Simulation summary

With DFT-r2SCAN, we obtain for C15 NbCr₂ (space group #227) a density of states within about 0.4 eV of the Fermi level of 1.028 states/eV per atom.
Calculations on Yb2CdS4 (space group I41/amd) with DFT (LDA) yield a density of states within about 0.4 eV of the Fermi level of 0.007 states/eV per atom.
With SOGGA, we obtain for TaNb (space group #227) a density of states within about 0.4 eV of the Fermi level of 1.365 states/eV per atom.
Calculations on zirconium on the yttrium site in YCu₄ (space group #69) (1 in 6) with DFT-r2SCAN yield a density of states within about 0.4 eV of the Fermi level of 0.445 states/eV per atom.
Calculations on Ga substituting for B in YPt6B2 (space group P-31m) (1 in 6) with HISS yield a density of states within about 0.4 eV of the Fermi level of 0.235 states/eV per atom.
With MS-PBEl, we obtain for Ti₃As (space group #82) a density of states within about 0.4 eV of the Fermi level of 0.819 states/eV per atom.
Calculations on a neutral gold-on-antimony antisite in Au₂Ga₂Sb (space group #194) (30-atom cell) with DFT (LDA) yield a density of states within about 0.4 eV of the Fermi level of 0.356 states/eV per atom.
Calculations on a neutral S vacancy (site 3 of 6) in HfNbPtS6 (space group P3m1) (36-atom cell) with r2SCAN+D3(BJ)-ATM+SOC yield a density of states within about 0.4 eV of the Fermi level of 0.181 states/eV per atom.
With DFT-HSE06, we obtain for Zr substituting for Hf in HfNiAl5 (space group P4/mmm) (1 in 4) a density of states within about 0.4 eV of the Fermi level of 0.299 states/eV per atom.
Calculations on IrPtNi2Al4 (space group C2/m) with DFT-PBEsol yield a density of states within about 0.4 eV of the Fermi level of 0.444 states/eV per atom.
Calculations on Mg2Hf2Pt3 (space group R3m) with r2SCAN-L yield a density of states within about 0.4 eV of the Fermi level of 0.373 states/eV per atom.
With DFT-PBEsol, we obtain for W₅Ta₄ (space group #139) a density of states within about 0.4 eV of the Fermi level of 0.625 states/eV per atom.
Calculations on a neutral La-on-In antisite in La6In2O (space group Fm-3m) (36-atom cell) with MS1 yield a density of states within about 0.4 eV of the Fermi level of 1.094 states/eV per atom.
With DFT-HSE06, we obtain for lithium on the silicon site in B2 cobalt monosilicide (1 in 16) a density of states within about 0.4 eV of the Fermi level of 0.110 states/eV per atom, a spin polarisation near the Fermi level of 47.98 %, a net spin moment of the cell of 13.79 μB and a largest spin moment on one atom of 1.048 μB.
Calculations on neutral interstitial oxygen in Sr₂LuWO₆ (space group #12) (30-atom cell) with DFT-PBEsol yield a density of states within about 0.4 eV of the Fermi level of 0.201 states/eV per atom.
With DFT-HSE06, we obtain for indium on the germanium site in Hf₂Ge (space group #140) (1 in 8) a density of states within about 0.4 eV of the Fermi level of 0.344 states/eV per atom.
Calculations on vanadium on the silicon site in pentaniobium trisilicide (space group #193) (1 in 12) with DFT-HSE06 yield a density of states within about 0.4 eV of the Fermi level of 0.455 states/eV per atom.
With DFT-PBEsol, we obtain for Au₅Ag₄In₃ (space group #8) (remark: doubtful) a density of states within about 0.4 eV of the Fermi level of 0.262 states/eV per atom.
With DFT-r2SCAN, we obtain for molybdenum on the manganese site in La₂MnIr₃P₄ (space group #115) (1 in 4) a density of states within about 0.4 eV of the Fermi level of 0.406 states/eV per atom, a spin polarisation near the Fermi level of 2.61 %, a net spin moment of the cell of 11.31 μB and a largest spin moment on one atom of 3.773 μB.
Calculations on In substituting for Ir in IrSn2 (space group Fm-3m) (1 in 8) with vdW-DF-cx yield a density of states within about 0.4 eV of the Fermi level of 0.350 states/eV per atom.
With DFT-PBEsol, we obtain for zirconium on the titanium site in TiPt₅P (space group #123) (1 in 4) a density of states within about 0.4 eV of the Fermi level of 0.567 states/eV per atom.
With DFT-r2SCAN, we obtain for La₅Zn₃ (space group #123) a density of states within about 0.4 eV of the Fermi level of 1.035 states/eV per atom.
Calculations on zinc on the copper site in YCu₆O₈Cl (space group #225) (1 in 12) with r2SCAN+rVV10 yield a density of states within about 0.4 eV of the Fermi level of 0.401 states/eV per atom.
With v2-sregTM, we obtain for a neutral interstitial hydrogen atom in SrPtAl₆ (space group #123) (32-atom cell) a density of states within about 0.4 eV of the Fermi level of 0.277 states/eV per atom.